Simulation summary

formula	space group	method	result
FeNi4Cu3	I4/mmm	DFT-r2SCAN	plasma energy 5.51 eV; r.m.s. Fermi speed 4.78 ×10⁵ m/s; ρ0λ product 9.72 ×10⁻¹⁶ Ω m²; ωp,min 5.44 eV; ωp,max 5.67 eV; product of resistivity and electron mean free path along the most favourable axis 9.63 ×10⁻¹⁶ Ω m²
As2PdZr	P4/nmm	DFT-r2SCAN	plasma energy 4.56 eV; r.m.s. Fermi speed 4.75 ×10⁵ m/s; ρ0λ product 15.7 ×10⁻¹⁶ Ω m²; ωp,min 3.04 eV; ωp,max 5.16 eV; product of resistivity and electron mean free path along the most favourable axis 12.6 ×10⁻¹⁶ Ω m²
AsNiPu	P63/mmc	DFT-r2SCAN	plasma energy 1.58 eV; r.m.s. Fermi speed 2.52 ×10⁵ m/s; ρ0λ product 54.9 ×10⁻¹⁶ Ω m²; ωp,min 1.57 eV; ωp,max 1.61 eV; product of resistivity and electron mean free path along the most favourable axis 53.4 ×10⁻¹⁶ Ω m²
AlAu4Y2Zn3	P-4m2	DFT-r2SCAN	plasma energy 4.97 eV; r.m.s. Fermi speed 6.31 ×10⁵ m/s; ρ0λ product 13.3 ×10⁻¹⁶ Ω m²; ωp,min 2.59 eV; ωp,max 5.80 eV; product of resistivity and electron mean free path along the most favourable axis 9.80 ×10⁻¹⁶ Ω m²
Hf3N2Ti	Amm2	DFT-r2SCAN	plasma energy 3.87 eV; r.m.s. Fermi speed 4.45 ×10⁵ m/s; ρ0λ product 15.1 ×10⁻¹⁶ Ω m²; ωp,min 2.85 eV; ωp,max 5.26 eV; product of resistivity and electron mean free path along the most favourable axis 8.15 ×10⁻¹⁶ Ω m²
La3YIn12	P4/mmm	DFT-r2SCAN	plasma energy 5.34 eV; r.m.s. Fermi speed 7.38 ×10⁵ m/s; ρ0λ product 13.9 ×10⁻¹⁶ Ω m²; ωp,min 5.34 eV; ωp,max 5.36 eV; product of resistivity and electron mean free path along the most favourable axis 13.9 ×10⁻¹⁶ Ω m²
As8Hf4Ni3	P-4m2	DFT-r2SCAN	plasma energy 4.19 eV; r.m.s. Fermi speed 6.63 ×10⁵ m/s; ρ0λ product 20.4 ×10⁻¹⁶ Ω m²; ωp,min 1.86 eV; ωp,max 4.96 eV; product of resistivity and electron mean free path along the most favourable axis 14.9 ×10⁻¹⁶ Ω m²
ScMgAu2Ga2	P-3m1	DFT-r2SCAN	plasma energy 5.70 eV; r.m.s. Fermi speed 7.92 ×10⁵ m/s; ρ0λ product 13.0 ×10⁻¹⁶ Ω m²; ωp,min 5.10 eV; ωp,max 6.75 eV; product of resistivity and electron mean free path along the most favourable axis 9.77 ×10⁻¹⁶ Ω m²
Ti4FePt5	P4/mmm	DFT-r2SCAN	plasma energy 4.74 eV; r.m.s. Fermi speed 4.03 ×10⁵ m/s; ρ0λ product 9.76 ×10⁻¹⁶ Ω m²; ωp,min 3.24 eV; ωp,max 5.33 eV; product of resistivity and electron mean free path along the most favourable axis 7.87 ×10⁻¹⁶ Ω m²
Au15Pt	P-6m2	DFT-r2SCAN	plasma energy 7.33 eV; r.m.s. Fermi speed 11.0 ×10⁵ m/s; ρ0λ product 10.5 ×10⁻¹⁶ Ω m²; ωp,min 7.24 eV; ωp,max 7.38 eV; product of resistivity and electron mean free path along the most favourable axis 10.4 ×10⁻¹⁶ Ω m²
BiSbSc4Se2	P2/m	DFT-r2SCAN	plasma energy 3.63 eV; r.m.s. Fermi speed 4.80 ×10⁵ m/s; ρ0λ product 18.8 ×10⁻¹⁶ Ω m²; ωp,min 3.23 eV; ωp,max 3.83 eV; product of resistivity and electron mean free path along the most favourable axis 17.0 ×10⁻¹⁶ Ω m²
Ba2LaS3	C2/m	r²SCAN+rVV10	plasma energy 3.28 eV; r.m.s. Fermi speed 6.28 ×10⁵ m/s; ρ0λ product 29.2 ×10⁻¹⁶ Ω m²; ωp,min 3.08 eV; ωp,max 3.40 eV; product of resistivity and electron mean free path along the most favourable axis 27.3 ×10⁻¹⁶ Ω m²
AuGaV6	Pm-3	DFT-r2SCAN	plasma energy 2.06 eV; r.m.s. Fermi speed 1.41 ×10⁵ m/s; ρ0λ product 17.8 ×10⁻¹⁶ Ω m²
Al5Ba2Ca3In	P-6m2	DFT-r2SCAN	plasma energy 2.53 eV; r.m.s. Fermi speed 3.69 ×10⁵ m/s; ρ0λ product 30.9 ×10⁻¹⁶ Ω m²; ωp,min 2.43 eV; ωp,max 2.58 eV; product of resistivity and electron mean free path along the most favourable axis 29.8 ×10⁻¹⁶ Ω m²
La6SbTe5	C2/m	r²SCAN+rVV10	plasma energy 4.27 eV; r.m.s. Fermi speed 6.22 ×10⁵ m/s; ρ0λ product 17.6 ×10⁻¹⁶ Ω m²; ωp,min 4.20 eV; ωp,max 4.37 eV; product of resistivity and electron mean free path along the most favourable axis 17.0 ×10⁻¹⁶ Ω m²
Sc3ZnGa3Ge2	P-62m	DFT-r2SCAN	plasma energy 3.00 eV; r.m.s. Fermi speed 3.96 ×10⁵ m/s; ρ0λ product 23.2 ×10⁻¹⁶ Ω m²; ωp,min 2.83 eV; ωp,max 3.09 eV; product of resistivity and electron mean free path along the most favourable axis 22.1 ×10⁻¹⁶ Ω m²